{"formula": "AlGaN:Si (Al content 90%, Si concentration 10^19.1 cm⁻³, T_growth = 1300 °C, Δμ(N) = −1.1 eV)", "xc": "VASP (PBEsol, Makov-Payne)", "log₁₀(n/cm⁻³)": 19.06, "log₁₀ of the total cation-vacancy density in cm⁻³, isolated plus complexed": 17.58, "supersaturation μ − μ_sat of the donor species [eV]": 0.0478}
{"formula": "AlGaN:Si (Al content 81%, Si concentration 10^19.1 cm⁻³, T_growth = 1050 °C, Δμ(N) = −0.3 eV)", "xc": "Our DFT code (r2SCAN, Freysoldt)", "log₁₀(n/cm⁻³)": 16.51, "supersaturation μ − μ_sat of the donor species [eV]": 0.362}
{"formula": "10^19 cm⁻³ Si in AlGaN with 75% Al, grown at 750 °C and Δμ(N) = −1 eV", "xc": "VASP (PBEsol, Makov-Payne)", "log₁₀(n/cm⁻³)": 18.23, "base-10 logarithm of the number of fixed negative charges per cubic centimeter": 17.35, "supersaturation μ − μ_sat of the donor species [eV]": 0.392}
{"formula": "AlGaN:Si (Al content 33%, Si concentration 10^19.3 cm⁻³, T_growth = 1200 °C, Δμ(N) = −1 eV)", "xc": "HSE (32% exact exchange) defect energies with charge neutrality", "log₁₀(n/cm⁻³)": 19.24, "log₁₀ of the total cation-vacancy density in cm⁻³, isolated plus complexed": 17.89, "supersaturation μ − μ_sat of the donor species [eV]": 0.387}
{"formula": "AlGaN:Si (Al content 88.5%, Si concentration 10^17.5 cm⁻³, T_growth = 1300 °C, Δμ(N) = −1 eV)", "xc": "Our DFT code (r2SCAN, Freysoldt)", "log₁₀(n/cm⁻³)": 17.28, "base-10 logarithm of the number of fixed negative charges per cubic centimeter": 16.7, "supersaturation μ − μ_sat of the donor species [eV]": -0.342}
{"formula": "AlGaN:Si (Al content 40%, Si concentration 10^17.9 cm⁻³, T_growth = 1300 °C, Δμ(N) = −1 eV)", "xc": "VASP (PBEsol, Makov-Payne)", "log₁₀(n/cm⁻³)": 17.73, "log₁₀ of the total cation-vacancy density in cm⁻³, isolated plus complexed": 3.887, "supersaturation μ − μ_sat of the donor species [eV]": -1.45}